Simulation summary

When Ca2CdZnO2S2 (P3m1) is calculated with rVV10, the elastic constant C13 is 47.68 GPa, the elastic constant C33 is 107.4 GPa, the elastic constant C44 is 28.83 GPa, the ν (Hill average) is 0.307, the polycrystalline longitudinal sound velocity is 5.361 km/s and the polycrystalline transverse sound velocity is 2.828 km/s.

We ran HSE06 on BaAgCu2 (R-3m) and found that its elastic constant C13 is 16.99 GPa, its elastic constant C33 is 64.32 GPa, its elastic constant C44 is 10.74 GPa, its ν (Hill average) is 0.338, its polycrystalline longitudinal sound velocity is 3.164 km/s and its polycrystalline transverse sound velocity is 1.567 km/s.

When Bi4As2S3 (P-3m1) is calculated with rVV10, the elastic constant C13 is 27.51 GPa, the elastic constant C33 is 53.84 GPa, the elastic constant C44 is 29.65 GPa and the ν (Hill average) is 0.244.

When ZnTiGa2 (P4/mmm) (lattice fixed to that of MgTiGa2) is calculated with r2SCAN, the elastic constant C13 is 40.07 GPa, the elastic constant C33 is 170.8 GPa, the elastic constant C44 is 44.97 GPa, the ν (Hill average) is 0.220, the polycrystalline longitudinal sound velocity is 4.759 km/s and the polycrystalline transverse sound velocity is 2.852 km/s.